Calculated properties

compound & space group & functional & average volume per atom [Å³/atom] \\
\hline
triclinic barium calcium manganese iodide Ba$_{16}$CaMn$_{7}$I$_{48}$ & P$\bar{1}$, #2 & r²SCAN+U+rVV10 & 40.2 \\